Relaxed structures from a DFT study of interstitial Ge at the 30° Shockley partial in Si (Fd-3m)

They can include metastable forms and reference structures, such as a clean host or a free molecule. Learned potentials proposed many of the starting structures, and made any amorphous part.

The defect in the dipole's cell (GeSi576, charge +1, net moment 1 μB), relaxed in r2SCAN:
577
Lattice="20.5541 -18.8822 0.9265 19.5229 18.8822 -0.7957 0 0 15.3992" pbc="T T T"
Si 11.993 9.027 -0.32
Si 27.567 9.828 -0.265
Si 16.5 5.888 -0.153
Si 25.382 6.673 -0.176
Si 25.363 9.022 -0.185
Si 14.233 9.807 -0.205
Si 14.261 12.175 -0.184
Si 16.551 3.532 -0.086
Si 23.226 3.532 -0.072
Si 23.172 5.884 -0.126
Si 18.725 6.667 -0.125
Si 18.708 9.023 -0.14
Si 20.931 9.807 -0.135
Si 20.941 12.163 -0.106
Si 16.503 12.949 -0.118
Si 23.16 12.95 -0.132
Si 23.195 15.306 -0.066
Si 21.019 2.741 -0.047
Si 16.565 15.308 -0.041
Si 18.804 16.106 -0.019
Si 12.379 -0.41 0.14
Si 18.915 -0.397 0.081
Si 14.551 0.39 0.067
Si 21.119 0.388 0.061
Si 12.422 -2.777 0.266
Si 25.755 -2.749 0.252
Si 28.085 -6.667 0.403
Si 10.288 -6.032 0.435
Si 10.284 -3.724 0.436
Si 30.325 -3.468 0.448
Si 30.322 -5.855 0.509
Si 8.049 -6.723 0.555
Si 5.878 -2.771 0.67
Si 32.589 -2.723 0.797
Si 5.952 -0.39 0.849
Si 3.788 0.411 0.941
Si 39.548 -0.407 1.065
Si 37.355 0.404 1.12
Si 4.065 2.766 1.163
Si 6.333 3.531 1.243
Si 32.866 -0.398 1.34
Si 6.377 5.895 1.319
Si 33.119 3.623 1.443
Si 33.138 5.961 1.483
Si 8.626 6.647 1.518
Si 30.912 2.901 1.649
Si 28.7 6.72 1.609
Si 28.689 9.059 1.631
Si 10.877 9.835 1.579
Si 9.185 -0.622 1.717
Si 10.95 2.694 1.68
Si 13.136 5.879 1.679
Si 26.505 5.899 1.736
Si 15.358 9.029 1.733
Si 24.254 9.801 1.749
Si 13.174 3.516 1.761
Si 26.546 3.545 1.791
Si 19.843 5.881 1.809
Si 15.367 6.667 1.756
Si 22.06 6.665 1.799
Si 22.039 9.018 1.786
Si 17.59 9.808 1.781
Si 24.255 12.15 1.774
Si 17.61 12.167 1.811
Si 19.838 12.953 1.827
Si 28.807 -0.407 1.942
Si 24.476 0.393 1.945
Si 17.68 2.744 1.861
Si 24.348 2.746 1.853
Si 19.897 3.527 1.867
Si 19.889 15.31 1.9
Si 22.114 16.108 1.882
Si 15.597 -0.399 2.041
Si 22.271 -0.4 1.978
Si 11.246 0.369 2.037
Si 17.802 0.392 2.003
Si 17.966 -16.11 2.098
Si 20.193 -15.316 2.08
Si 20.177 -3.533 2.112
Si 15.725 -2.752 2.127
Si 22.395 -2.752 2.118
Si 20.24 -12.959 2.151
Si 22.47 -12.177 2.167
Si 15.827 -12.148 2.206
Si 15.824 -9.8 2.23
Si 22.485 -9.818 2.197
Si 18.04 -9.021 2.193
Si 24.718 -9.042 2.243
Si 18.016 -6.669 2.179
Si 24.705 -6.681 2.222
Si 13.571 -5.903 2.243
Si 20.234 -5.887 2.169
Si 13.527 -3.55 2.192
Si 26.894 -3.537 2.218
Si 11.387 -9.061 2.349
Si 26.936 -5.898 2.3
Si 9.169 -2.882 2.328
Si 29.119 -2.724 2.299
Ge 30.887 0.618 2.329
Si 29.201 -9.853 2.401
Si 11.375 -6.723 2.371
Si 31.453 -6.666 2.465
Si 6.942 -5.953 2.499
Si 6.961 -3.615 2.546
Si 33.699 -5.906 2.655
Si 33.752 -3.535 2.726
Si 7.254 0.367 2.698
Si 36.018 -2.775 2.817
Si 2.716 -0.405 2.857
Si 0.525 0.402 2.911
Si 36.304 -0.423 3.046
Si 34.159 0.415 3.186
Si 7.477 2.707 3.151
Si 34.207 2.79 3.322
Si 32.028 6.723 3.428
Si 9.748 3.433 3.536
Si 29.792 3.721 3.546
Si 9.753 5.824 3.476
Si 29.788 6.03 3.546
Si 11.994 9.026 3.531
Si 11.989 6.646 3.577
Si 14.231 9.812 3.646
Si 27.581 9.815 3.583
Si 14.318 2.736 3.727
Si 27.656 2.767 3.713
Si 16.496 5.882 3.697
Si 23.182 5.884 3.721
Si 18.721 6.665 3.725
Si 25.392 6.676 3.67
Si 18.708 9.022 3.708
Si 25.369 9.026 3.663
Si 20.931 9.808 3.713
Si 14.255 12.183 3.668
Si 20.947 12.165 3.741
Si 16.498 12.953 3.738
Si 23.168 12.953 3.715
Si 27.697 0.398 3.844
Si 21.026 2.743 3.801
Si 16.544 3.525 3.765
Si 23.233 3.53 3.775
Si 16.554 15.312 3.816
Si 23.216 15.31 3.779
Si 18.793 16.107 3.84
Si 18.956 -0.395 3.919
Si 25.524 -0.401 3.918
Si 14.439 0.387 3.948
Si 21.159 0.39 3.899
Si 21.277 -16.113 3.997
Si 16.892 -15.301 4.048
Si 23.52 -15.319 4.022
Si 19.056 -2.748 4.027
Si 12.226 -0.427 4.047
Si 23.576 -12.96 4.095
Si 16.922 -12.946 4.113
Si 19.142 -12.165 4.086
Si 19.147 -9.809 4.114
Si 21.371 -9.03 4.118
Si 21.349 -6.674 4.103
Si 16.903 -5.889 4.105
Si 23.575 -5.898 4.131
Si 16.848 -3.537 4.052
Si 23.523 -3.542 4.065
Si 12.415 -2.773 4.122
Si 25.743 -2.748 4.106
Si 25.818 -12.187 4.161
Si 12.509 -9.828 4.246
Si 25.843 -9.82 4.182
Si 14.714 -9.024 4.165
Si 14.693 -6.675 4.156
Si 28.084 -9.042 4.298
Si 28.091 -6.662 4.251
Si 10.245 -5.911 4.292
Si 30.33 -5.844 4.349
Si 10.225 -3.551 4.299
Si 30.343 -3.455 4.287
Si 8.046 -6.721 4.406
Si 5.918 -2.79 4.512
Si 32.628 -2.733 4.647
Si 6.128 -0.428 4.636
Si 3.919 0.394 4.746
Si 30.929 0.623 4.817
Si 39.503 -0.408 4.959
Si 37.315 0.401 5.026
Si 4.083 2.757 5.003
Si 32.983 -0.406 5.051
Si 6.346 3.52 5.077
Si 6.385 5.888 5.16
Si 33.133 3.627 5.265
Si 33.143 5.963 5.329
Si 30.931 2.888 5.389
Si 8.631 6.645 5.363
Si 10.875 9.839 5.427
Si 10.922 2.681 5.544
Si 13.127 5.867 5.532
Si 28.693 6.732 5.504
Si 28.687 9.067 5.504
Si 13.159 3.5 5.615
Si 26.541 3.549 5.636
Si 26.499 5.902 5.592
Si 15.362 6.657 5.605
Si 22.061 6.665 5.644
Si 15.358 9.02 5.578
Si 22.038 9.017 5.634
Si 17.591 9.803 5.63
Si 24.252 9.8 5.597
Si 24.25 12.148 5.628
Si 28.971 -0.365 5.713
Si 17.685 2.745 5.708
Si 24.344 2.747 5.71
Si 19.9 3.528 5.714
Si 19.845 5.882 5.656
Si 17.614 12.163 5.656
Si 19.843 12.952 5.674
Si 19.899 15.309 5.743
Si 22.125 16.108 5.724
Si 15.632 -0.399 5.846
Si 17.829 0.394 5.824
Si 24.44 0.393 5.835
Si 20.187 -15.314 5.937
Si 22.245 -0.401 5.856
Si 17.96 -16.111 5.957
Si 20.238 -12.957 6.004
Si 22.468 -12.171 6.021
Si 22.487 -9.812 6.047
Si 18.04 -9.02 6.044
Si 18.014 -6.669 6.033
Si 20.231 -5.888 6.022
Si 13.534 -3.553 6.04
Si 20.174 -3.535 5.965
Si 15.731 -2.752 5.969
Si 22.39 -2.753 5.971
Si 11.089 0.349 5.986
Si 15.83 -12.147 6.052
Si 15.825 -9.799 6.081
Si 24.721 -9.034 6.095
Si 24.713 -6.671 6.071
Si 13.576 -5.904 6.085
Si 26.948 -5.882 6.146
Si 26.914 -3.515 6.063
Si 29.15 -2.697 6.134
Si 29.201 -9.855 6.25
Si 11.388 -9.062 6.174
Si 11.379 -6.726 6.172
Si 31.446 -6.66 6.314
Si 9.143 -2.871 6.305
Si 6.936 -5.955 6.353
Si 6.943 -3.619 6.424
Si 33.692 -5.902 6.513
Si 33.736 -3.533 6.587
Si 35.999 -2.768 6.673
Si 2.776 -0.404 6.66
Si 0.583 0.401 6.729
Si 7.089 0.396 6.65
Si 36.172 -0.405 6.934
Si 9.14 -0.619 6.96
Si 7.448 2.725 7.021
Si 33.974 0.421 7.05
Si 34.166 2.785 7.168
Si 9.745 5.829 7.33
Si 32.029 6.728 7.274
Si 9.732 3.441 7.392
Si 29.839 3.573 7.378
Si 29.826 5.929 7.389
Si 11.984 6.646 7.427
Si 11.993 9.026 7.378
Si 27.565 9.833 7.432
Si 16.501 5.887 7.546
Si 25.38 6.675 7.52
Si 25.362 9.024 7.513
Si 14.235 9.8 7.49
Si 14.265 12.164 7.505
Si 27.83 0.424 7.637
Si 14.331 2.736 7.573
Si 27.657 2.772 7.557
Si 16.551 3.532 7.613
Si 23.225 3.533 7.626
Si 23.172 5.885 7.573
Si 18.726 6.667 7.574
Si 18.709 9.023 7.559
Si 20.931 9.806 7.564
Si 20.941 12.163 7.593
Si 16.503 12.949 7.581
Si 23.16 12.95 7.567
Si 23.196 15.306 7.633
Si 25.624 -0.396 7.737
Si 21.018 2.742 7.652
Si 16.565 15.309 7.653
Si 18.805 16.106 7.682
Si 21.291 -16.113 7.841
Si 12.379 -0.409 7.839
Si 18.915 -0.396 7.782
Si 14.551 0.39 7.766
Si 21.12 0.389 7.762
Si 16.866 -15.312 7.9
Si 23.531 -15.322 7.863
Si 23.582 -12.962 7.939
Si 19.134 -12.17 7.937
Si 16.84 -3.534 7.904
Si 23.529 -3.536 7.912
Si 19.048 -2.749 7.879
Si 25.754 -2.746 7.95
Si 16.912 -12.954 7.964
Si 25.824 -12.193 8.005
Si 19.146 -9.812 7.964
Si 25.844 -9.824 8.029
Si 14.709 -9.027 8.015
Si 21.371 -9.03 7.969
Si 14.683 -6.677 8.009
Si 21.354 -6.673 7.952
Si 16.894 -5.887 7.957
Si 23.58 -5.893 7.979
Si 12.422 -2.776 7.965
Si 12.494 -9.809 8.096
Si 28.083 -9.043 8.147
Si 28.086 -6.663 8.1
Si 10.288 -6.031 8.135
Si 10.284 -3.723 8.136
Si 30.326 -3.452 8.139
Si 30.323 -5.843 8.2
Si 8.047 -6.72 8.254
Si 5.878 -2.771 8.37
Si 32.6 -2.732 8.513
Si 5.953 -0.391 8.549
Si 3.789 0.411 8.642
Si 39.547 -0.409 8.776
Si 37.353 0.4 8.829
Si 4.065 2.765 8.863
Si 6.333 3.53 8.943
Si 32.833 -0.393 8.974
Si 6.376 5.894 9.018
Si 33.118 3.62 9.128
Si 33.136 5.96 9.179
Si 8.626 6.646 9.217
Si 30.907 2.898 9.339
Si 28.693 6.737 9.306
Si 28.685 9.071 9.33
Si 10.875 9.833 9.276
Si 9.185 -0.622 9.416
Si 10.95 2.694 9.379
Si 13.136 5.878 9.378
Si 26.502 5.907 9.434
Si 15.359 9.026 9.431
Si 24.254 9.801 9.448
Si 13.174 3.516 9.46
Si 26.541 3.555 9.482
Si 19.843 5.882 9.509
Si 15.368 6.665 9.455
Si 22.059 6.666 9.499
Si 22.038 9.018 9.486
Si 17.591 9.806 9.48
Si 24.255 12.15 9.474
Si 17.611 12.165 9.508
Si 19.839 12.951 9.527
Si 28.825 -0.384 9.637
Si 24.477 0.396 9.644
Si 17.68 2.745 9.561
Si 24.347 2.749 9.552
Si 19.897 3.528 9.566
Si 19.891 15.308 9.598
Si 22.115 16.107 9.582
Si 15.596 -0.398 9.741
Si 22.272 -0.399 9.68
Si 11.246 0.369 9.736
Si 17.801 0.393 9.703
Si 17.967 -16.112 9.796
Si 20.193 -15.317 9.78
Si 20.177 -3.533 9.812
Si 15.725 -2.751 9.827
Si 22.395 -2.752 9.817
Si 20.241 -12.959 9.851
Si 22.471 -12.176 9.867
Si 15.825 -12.15 9.904
Si 15.823 -9.801 9.929
Si 22.486 -9.817 9.896
Si 18.04 -9.021 9.892
Si 24.719 -9.04 9.943
Si 18.016 -6.669 9.879
Si 24.707 -6.678 9.921
Si 13.571 -5.901 9.942
Si 20.233 -5.887 9.869
Si 13.527 -3.549 9.891
Si 26.897 -3.529 9.915
Si 30.894 0.62 9.867
Si 11.387 -9.057 10.049
Si 26.939 -5.892 9.998
Si 9.17 -2.881 10.027
Si 29.122 -2.711 9.993
Si 29.199 -9.855 10.1
Si 11.375 -6.72 10.071
Si 31.449 -6.667 10.158
Si 6.942 -5.953 10.199
Si 6.961 -3.615 10.245
Si 33.704 -5.933 10.346
Si 33.757 -3.574 10.401
Si 7.256 0.367 10.397
Si 36.014 -2.782 10.512
Si 2.72 -0.407 10.56
Si 0.531 0.401 10.613
Si 36.271 -0.424 10.751
Si 34.114 0.42 10.826
Si 7.478 2.707 10.851
Si 34.2 2.792 11.012
Si 32.029 6.725 11.123
Si 9.748 3.433 11.236
Si 29.783 3.74 11.226
Si 9.753 5.823 11.176
Si 29.786 6.046 11.237
Si 11.993 9.026 11.23
Si 11.988 6.646 11.276
Si 14.232 9.806 11.345
Si 27.58 9.818 11.285
Si 14.318 2.737 11.427
Si 27.649 2.789 11.408
Si 16.495 5.883 11.398
Si 23.181 5.886 11.421
Si 18.721 6.665 11.426
Si 25.39 6.679 11.37
Si 18.707 9.022 11.408
Si 25.368 9.029 11.363
Si 20.931 9.807 11.414
Si 14.257 12.174 11.367
Si 20.947 12.164 11.441
Si 16.498 12.947 11.435
Si 23.169 12.951 11.415
Si 27.697 0.425 11.521
Si 21.025 2.743 11.5
Si 16.544 3.526 11.465
Si 23.232 3.532 11.475
Si 16.554 15.306 11.51
Si 23.217 15.309 11.479
Si 18.792 16.104 11.537
Si 18.954 -0.394 11.619
Si 25.528 -0.398 11.618
Si 14.439 0.387 11.648
Si 21.157 0.391 11.599
Si 21.278 -16.114 11.696
Si 16.891 -15.305 11.745
Si 23.52 -15.32 11.722
Si 19.056 -2.748 11.726
Si 12.226 -0.427 11.746
Si 23.576 -12.961 11.795
Si 16.919 -12.949 11.811
Si 19.14 -12.167 11.785
Si 19.146 -9.81 11.814
Si 21.371 -9.03 11.818
Si 21.35 -6.674 11.803
Si 16.903 -5.888 11.805
Si 23.577 -5.896 11.83
Si 16.848 -3.536 11.752
Si 23.523 -3.539 11.764
Si 12.415 -2.772 11.822
Si 25.744 -2.745 11.803
Si 25.818 -12.188 11.86
Si 12.51 -9.826 11.944
Si 25.842 -9.821 11.881
Si 14.715 -9.023 11.864
Si 14.693 -6.674 11.855
Si 28.087 -6.666 11.949
Si 28.082 -9.045 11.998
Si 10.244 -5.91 11.993
Si 30.327 -5.857 12.047
Si 10.225 -3.55 12
Si 30.331 -3.468 11.978
Si 8.045 -6.719 12.107
Si 5.919 -2.79 12.213
Si 32.625 -2.809 12.316
Si 6.132 -0.429 12.336
Si 30.893 0.677 12.324
Si 3.925 0.393 12.445
Si 32.949 -0.492 12.711
Si 39.5 -0.41 12.656
Si 37.31 0.402 12.715
Si 4.084 2.756 12.702
Si 6.347 3.52 12.776
Si 6.385 5.888 12.859
Si 33.132 3.621 12.958
Si 33.138 5.961 13.027
Si 30.921 2.9 13.065
Si 8.631 6.644 13.062
Si 10.874 9.835 13.127
Si 10.922 2.681 13.244
Si 13.127 5.868 13.232
Si 28.694 6.729 13.204
Si 28.687 9.066 13.203
Si 13.159 3.501 13.315
Si 26.538 3.553 13.338
Si 26.499 5.905 13.292
Si 15.361 6.659 13.307
Si 22.061 6.665 13.345
Si 15.357 9.022 13.282
Si 22.038 9.017 13.334
Si 17.59 9.803 13.33
Si 24.252 9.799 13.299
Si 24.25 12.147 13.329
Si 28.975 -0.361 13.403
Si 17.684 2.746 13.408
Si 24.342 2.748 13.409
Si 19.9 3.529 13.414
Si 19.845 5.882 13.356
Si 17.613 12.162 13.356
Si 19.843 12.951 13.374
Si 19.897 15.308 13.442
Si 22.124 16.108 13.422
Si 15.631 -0.399 13.546
Si 17.827 0.394 13.524
Si 24.439 0.395 13.533
Si 20.187 -15.314 13.635
Si 22.244 -0.402 13.554
Si 17.959 -16.111 13.655
Si 20.237 -12.956 13.703
Si 22.468 -12.171 13.72
Si 22.487 -9.811 13.746
Si 18.039 -9.022 13.743
Si 18.013 -6.669 13.733
Si 20.231 -5.889 13.721
Si 13.534 -3.553 13.74
Si 20.174 -3.535 13.664
Si 15.731 -2.752 13.669
Si 22.39 -2.754 13.67
Si 11.089 0.35 13.687
Si 15.827 -12.149 13.75
Si 15.823 -9.8 13.779
Si 24.722 -9.032 13.794
Si 24.715 -6.668 13.77
Si 13.576 -5.905 13.785
Si 26.952 -5.88 13.846
Si 26.914 -3.509 13.76
Si 29.166 -2.705 13.841
Si 29.201 -9.856 13.949
Si 11.388 -9.063 13.874
Si 11.379 -6.726 13.872
Si 31.444 -6.665 14.017
Si 9.144 -2.871 14.006
Si 6.936 -5.956 14.055
Si 6.943 -3.619 14.125
Si 33.693 -5.912 14.212
Si 33.736 -3.545 14.284
Si 35.998 -2.784 14.371
Si 2.779 -0.405 14.357
Si 0.586 0.401 14.423
Si 7.091 0.396 14.35
Si 36.176 -0.425 14.618
Si 31.435 -0.309 14.593
Si 9.141 -0.619 14.661
Si 7.448 2.725 14.721
Si 33.985 0.452 14.767
Si 34.167 2.809 14.877
Si 9.745 5.83 15.03
Si 32.028 6.722 14.975
Si 9.733 3.442 15.092
Si 29.842 3.551 15.082
Si 29.828 5.913 15.083
Si 11.984 6.647 15.127
Si 27.828 0.423 15.342
Si 14.331 2.737 15.273
Si 27.654 2.769 15.256
Si 25.62 -0.4 15.433
Si 21.291 -16.114 15.54
Si 16.873 -15.306 15.599
Si 23.531 -15.322 15.561
Si 23.581 -12.963 15.639
Si 19.136 -12.167 15.637
Si 16.84 -3.535 15.603
Si 23.529 -3.536 15.612
Si 19.048 -2.749 15.578
Si 16.912 -12.949 15.663
Si 25.824 -12.194 15.704
Si 19.147 -9.811 15.664
Si 25.843 -9.826 15.729
Si 14.708 -9.028 15.715
Si 21.371 -9.029 15.668
Si 14.682 -6.679 15.708
Si 21.354 -6.672 15.651
Si 16.893 -5.888 15.656
Si 23.581 -5.893 15.679
Si 12.493 -9.813 15.795
Si 28.082 -9.046 15.846
